3C-SiC [F-43m], interstitial Si, in its lowest form at each charge | DFT-r2SCAN (remark: not checked against measurements) | trace of the relaxation volume tensor for q = +3, EF at the VBM: 9.4 Å^3 | Ω_rel for q = +3 with EF at the conduction-band minimum: 8.0 Å^3 | dE_f/dε_∥ ((001) biaxial strain, tension positive, charge state +3, EF = E_VBM): -179 meV/% | strain derivative of the defect formation energy for uniaxial stress along [110] (tensile strain positive), charge state +3, EF at the VBM, minimum over defect orientations: -100 meV/% | formation energy change per unit tensile strain under [110] uniaxial stress, highest value over orientations, q = +3, EF at the valence band maximum: -90 meV/%
monoclinic HfO₂, substitutional sodium impurity at the hafnium site, lowest-energy configuration for each charge state | DFT-HSE06 (remark: not checked against measurements) | trace of the relaxation volume tensor for q = -3, EF at the VBM: 8.8 Å^3 | Ω_rel for q = -3 with EF at the conduction-band minimum: 8.6 Å^3 | dE_f/dε_∥ ((001) biaxial strain, tension positive, charge state -3, EF = E_VBM): -253 meV/% | dE_f/dε (uniaxial stress ∥ [100], tensile ε > 0, q = -3, EF = E_VBM): -164 meV/%